Simulation summary

Task: estimate the r²SCAN result for C-for-Si substitution at the Σ11 (113)[1-10] symmetric tilt grain boundary in cubic fluorite-type NiSi2 (substituting for Si 0.5 Å from the boundary plane, one solute atom per 0.72 nm²) (remark: not checked against measurements; the solute relaxes over 1 Å off that site).
Answer: ΔE_seg from a substitutional site in bulk NiSi2 (negative = attractive) -1.28 eV

Q: What does r²SCAN give for Ni substituting for Si at the metastable form of the coincidence interface of Si-terminated NiSi2(111) with N-terminated TiN(111) (one antisite atom per 0.88 nm², matched at 7:12 surface cells, rotated by 10.9°, TiN strained by -2.8% and -2.8%) (remark: not checked against measurements; an idealized interface, with no sites tried inside the TiN; the clean interface may be only metastable)?
A: The solute segregation energy to the energetically preferred site from a substitutional site in bulk NiSi2 (negative if bound) is 0.61 eV.

Task: estimate the r²SCAN result for S substituting for Si at the coincidence interface of Si-terminated NiSi2(111) with Si-terminated 3C-SiC(111) (substituting for Si 0.8 Å from the interface plane, one solute atom per 1.13 nm², matched at 9:13 surface cells, rotated by 13.9°, SiC strained by 2.9% and 2.9%) (remark: not checked against measurements; an idealized interface, with no sites tried inside the SiC).
Answer: ΔE_seg from a substitutional site in bulk NiSi2 (negative = attractive) -1.33 eV

Q: What does r²SCAN give for S substituting for Si at the metastable form of the coincidence interface of Si-terminated NiSi2(111) with O-terminated α-quartz SiO2(0001) (one solute atom per 0.88 nm², matched at 7:4 surface cells, rotated by 19.1°, SiO2 strained by 2.4% and 2.4%) (remark: not checked against measurements; an idealized interface, with no sites tried inside the SiO2; the partner has distorted; the clean interface may be only metastable; the two sides sheared, so it depends on the coverage; the solute relaxes over 1 Å off that site)?
A: The solute segregation energy to the energetically preferred site from a substitutional site in bulk NiSi2 (negative if bound) is -1.89 eV.